1. YInTe3 (P3m1, #156), temperature: 300: r2SCAN+rVV10 lattice thermal conductivity along the most conductive direction at 300 K (dispersion-corrected r2SCAN) 4.5 W/m·K, maximum-to-minimum directional phonon thermal conductivity ratio at 300 K from vdW-corrected r²SCAN 4.3, lattice contribution to the thermal conductivity at 300 K (directional average, single isotope per element, r2SCAN + BTE) 3.40 W/m·K, r2SCAN+vdW average phonon linewidth-to-frequency ratio at 300 K 1.3 %, Γ_4ph/Γ_total of heat-carrying phonons at 300 K (r2SCAN, BTE) 12 %, phonon mean free path at 50% cumulative lattice thermal conductivity at 300 K (BTE, r2SCAN) 34.1 nm
2. PdPtHfS6 (P3m1, #156), temperature: 300: r2SCAN+rVV10 lattice thermal conductivity along the most conductive direction at 300 K (dispersion-corrected r2SCAN) 64.4 W/m·K, lattice contribution to the thermal conductivity at 300 K (directional average, single isotope per element, r2SCAN + BTE) 46.02 W/m·K, Γ_4ph/Γ_total of heat-carrying phonons at 300 K (r2SCAN, BTE) 6 %, phonon mean free path at 50% cumulative lattice thermal conductivity at 300 K (BTE, r2SCAN) 135.2 nm
3. MgAl2As2Se4 (P-3m1, #164), temperature: 300: r2SCAN+rVV10 lattice thermal conductivity along the most conductive direction at 300 K (dispersion-corrected r2SCAN) 19.3 W/m·K, lattice contribution to the thermal conductivity at 300 K (directional average, single isotope per element, r2SCAN + BTE) 13.72 W/m·K, Γ_4ph/Γ_total of heat-carrying phonons at 300 K (r2SCAN, BTE) 9 %, phonon mean free path at 50% cumulative lattice thermal conductivity at 300 K (BTE, r2SCAN) 54.8 nm
4. ErOCl (P63mc, #186), temperature: 300: r2SCAN+rVV10 lattice thermal conductivity along the most conductive direction at 300 K (dispersion-corrected r2SCAN) 19.3 W/m·K, lattice contribution to the thermal conductivity at 300 K (directional average, single isotope per element, r2SCAN + BTE) 13.68 W/m·K, Γ_4ph/Γ_total of heat-carrying phonons at 300 K (r2SCAN, BTE) 4 %, phonon mean free path at 50% cumulative lattice thermal conductivity at 300 K (BTE, r2SCAN) 44.3 nm